Q: What does r2SCAN+rVV10 give for a wurtzite Al0.67Sc0.33N(0001) thin-film capacitor with its top and bottom Pt(111) electrodes shorted together (8 cation planes thick, ordered alloy with zigzag chains of the rarer cation, fcc Pt strained to fit the film, abrupt single-domain model, with Sc in place of all the outermost cations at its top interface, polarized away from the top interface, at the interface that the polarization points toward) (remark: not checked against measurements)?
A: The d_int (last cation plane of the film to first plane of the electrode) is 2.41 Å, the vertical buckling in the electrode's terminating layer at the interface is 0.12 Å, the electrode Bader charge (half nearest the interface) is -5.18 e/nm², the mean N Bader charge (outermost N sites of the film) is -2.17 e and the z(outermost N) − z(outermost cations) in the film (z pointing outward) is -0.45 Å.